Computed values

Task: estimate the scalar-relativistic ωB97M-V result for an isolated Lu⁰–Ir⁰ atom pair (lowest-lying state found, central collision (b = 0), energy in the centre-of-mass frame) (remark: not checked against measurements).
Answer: r_min(E = 300 eV) 0.977 angstrom, r_min(E = 1000 eV) 0.757 angstrom and r_min(E = 3000 eV) 0.577 angstrom

Q: What does scalar-relativistic ωB97M-V give for an isolated pair of neutral Ar and Rh atoms (lowest electronic state found, head-on collision, by centre-of-mass energy) (remark: not checked against measurements)?
A: The r_min(E = 1000 eV) is 0.567 angstrom and the r_min(E = 3000 eV) is 0.3875 angstrom.

Task: estimate the scalar-relativistic MP2 result for an isolated Sc⁰–W⁰ atom pair (lowest-lying state found, central collision (b = 0), energy in the centre-of-mass frame) (remark: not checked against measurements).
Answer: r_min(E = 300 eV) 0.837 angstrom, r_min(E = 1000 eV) 0.616 angstrom and r_min(E = 3000 eV) 0.4399 angstrom

Q: What does scalar-relativistic MP2 give for an isolated pair of neutral Nb and Te atoms (lowest electronic state found, head-on collision, by centre-of-mass energy) (remark: not checked against measurements)?
A: The r_min(E = 1 eV) is 1.935 angstrom, the r_min(E = 3 eV) is 1.874 angstrom, the r_min(E = 10 eV) is 1.732 angstrom, the r_min(E = 30 eV) is 1.526 angstrom, the r_min(E = 100 eV) is 1.233 angstrom and the r_min(E = 300 eV) is 0.958 angstrom.

Task: estimate the scalar-relativistic CCSD(T) result for an isolated Y⁰–Cd⁰ atom pair (lowest-lying state found, central collision (b = 0), energy in the centre-of-mass frame) (remark: not checked against measurements; less sure, as one determinant describes the pair poorly).
Answer: r_min(E = 1 eV) 2.488 angstrom

Task: estimate the scalar-relativistic PBE0 result for an isolated Ni⁰–Nb⁰ atom pair (lowest-lying state found, central collision (b = 0), energy in the centre-of-mass frame) (remark: not checked against measurements).
Answer: r_min(E = 1000 eV) 0.601 angstrom and r_min(E = 3000 eV) 0.4213 angstrom

Task: estimate the scalar-relativistic PBE0 result for an isolated pair of neutral Ne and Fe atoms (lowest electronic state found, head-on collision, by centre-of-mass energy) (remark: not checked against measurements).
Answer: r_min(E = 1000 eV) 0.4039 angstrom and r_min(E = 3000 eV) 0.2575 angstrom

Task: estimate the scalar-relativistic LDA result for an isolated C⁰–Ta⁰ atom pair (lowest-lying state found, central collision (b = 0), energy in the centre-of-mass frame) (remark: not checked against measurements; lacks spin-orbit coupling, which matters here).
Answer: r_min(E = 1 eV) 1.295 angstrom, r_min(E = 3 eV) 1.261 angstrom, r_min(E = 10 eV) 1.173 angstrom, r_min(E = 30 eV) 1.032 angstrom and r_min(E = 100 eV) 0.829 angstrom